When Ga3Al2P2Sb3 [R3m] (+4.5% shear strain between [11-20] and [1-100]) is calculated with r2SCAN, the average nearest-neighbor distance is 2.483 Å, the shortest bond length from P to its first coordination sphere is 2.372 Å and the distance from phosphorus to the furthest atom in its first coordination sphere is 2.523 Å.

When K2TeBr4I2 [#87] (biaxially strained by -1.5% in the (001) plane) is calculated with r2SCAN, the total (electronic + ionic) dielectric constant is 9.1.